{"compound": "Ti6Si2C", "space_group": "P-62m", "method": "MACE-MPA-0 (machine-learned potential)", "single-crystal elastic constant C44 [GPa]": 108.5, "maximum zone-centre phonon frequency ω_max of the modelled cell [cm⁻¹]": 319.8, "alloy formation enthalpy from the P-62m parent compounds Ti2Si and Ti2C [meV atom⁻¹]": -50.76, "polycrystalline Poisson's ratio ν (Hill average)": 0.280, "longitudinal wave velocity of the polycrystalline aggregate [km s⁻¹]": 7.169, "aggregate shear-wave velocity V_S [km s⁻¹]": 3.964}
{"compound": "Ag2La4O", "space_group": "I4/mmm, #139", "method": "r²SCAN+D4", "formation energy [eV/atom]": -0.98}